Computed values

Compound & Case & Theory & Remark & Result \\
\hline
a-Al$_2$O$_3$ with OH coverage of 7.2 nm⁻² & F atom (bonded to Mo; accepting an H bond from O; F-Mo 1.95 Å) of intact adsorbed MoF6, coverage 0.90 per nm² & HSE06 ΔSCF on r²SCAN+rVV10 geometries & its lab check passed, but had no case like this; one small patch, and a learned potential made the glass; the surface is metastable, as it has a lower form; includes a rearrangement of the slab; at best metastable, as a reacted form is lower; a bond of the surface opens & core-level F 1s binding energy (from the vacuum level of the adsorbate-free surface, calibrated to one measured line) 689.54 eV \\
a-HfO$_2$ with OH coverage of 6.7 nm⁻² & F atom (bonded to Hf, and to Hf of the surface; one of 3 alike) of intact adsorbed HfF4, coverage 0.84 per nm² & PBEsol ΔSCF on r²SCAN+rVV10 geometries & its lab check passed, but had no case like this; one small patch, and a learned potential made the glass & core-level F 1s binding energy (from the vacuum level of the adsorbate-free surface, calibrated to one measured line) 689.31 eV \\
(0001) face of low quartz (α-SiO$_2$), terminated by geminal silanols at 9.7 per nm² & F atom (bonded to Si of the surface) of reacted F2 (split into FHO (with OH from the slab, with no bond to the surface) and F (on Si)), coverage 0.70 per nm² & r²SCAN ΔSCF on r²SCAN+rVV10 geometries & its lab check passed, but had no case like this; other products may be lower & core-level F 1s binding energy (from the vacuum level of the adsorbate-free surface, calibrated to one measured line) 692.62 eV \\
β-Si$_3$N$_4$ (0001) with surface densities of 6.0 nm⁻² for NH$_2$ and 6.0 nm⁻² for NH & F atom (in F4H3MoN2; bonded to Mo; accepting an H bond from N) of the adsorbed product of the step N-MoF5* + N2H4 → N-MoF4(NHNH2)* + HF (earlier: MoF6 binds at N-H and loses F as HF), coverage 0.67 per nm² & PBEsol ΔSCF on r²SCAN+rVV10 geometries & its lab check passed, but had no case like this; the product may have lower forms & core-level F 1s binding energy (from the vacuum level of the adsorbate-free surface, calibrated to one measured line) 687.19 eV \\
clean RuAl(110) slab & F atom (in F4W; bonded to W, and to Ru of the surface) of reacted WF6 (split into F4W (on Al and Ru) and 2 × F (on Al and Ru)), coverage 1.00 per nm² & RPBE ΔSCF on r²SCAN+rVV10 geometries & its lab check passed, but had no case like this; other products may be lower & core-level F 1s binding energy (from the Fermi level, calibrated to one measured line) 684.73 eV \\
fluorine-passivated Si(100)-2×1 surface with a single F on every dimer atom & surface F atom (bonded to Hf of the adsorbate; 0.2 Å below the adsorbate-free surface's top heavy atom) beside reacted HfCl4 (split into Cl3FHf (with F from the slab, on F) and Cl (on Si)), coverage 0.85 per nm² & PBEsol ΔSCF on r²SCAN+rVV10 geometries & its lab check passed, but had no case like this; other products may be lower & core-level F 1s binding energy (from the vacuum level of the adsorbate-free surface, calibrated to one measured line) 690.68 eV \\
H_fcc/Ru(0001) at θ_H = 1 & F atom (bonded to 3 Ru of the surface) of reacted XeF2 (split into Xe (with no bond to the surface), F (on Ru) and HF (with H from the slab, with no bond to the surface)), coverage 0.99 per nm² & PBEsol ΔSCF on r²SCAN+rVV10 geometries & its lab check passed, but had no case like this; other products may be lower & core-level F 1s binding energy (from the Fermi level, calibrated to one measured line) 683.11 eV \\